A neutral cobalt antisite on the nickel site in tetragonal NiCoMo2 (P4/mmm) (32-atom supercell, referenced to the pure elements) was studied in PET-OMat-S (machine-learned potential), where its E_f equals 0.03 eV.
Within MACE-MPA-0 (machine-learned potential), a neutral nickel antisite on the silver site in tetragonal Al4AgNi3 (P4/mmm) (32-atom supercell, referenced to the pure elements) is found to have an E_f of -0.56 eV.
Within r2SCAN+D3(BJ)-ATM, a neutral phosphorus-site vacancy (site 3 of 7) in rhombohedral AlGa2In4P7 (R3m) (42-atom supercell, referenced to the pure elements) (remark: doubtful) is found to have an E_f of 2.73 eV.
A neutral selenium-site vacancy (site 1 of 4) in trigonal ZnCdSSe (P3m1) (48-atom supercell, referenced to the pure elements) was studied in PBEsol, where its E_f equals 1.97 eV.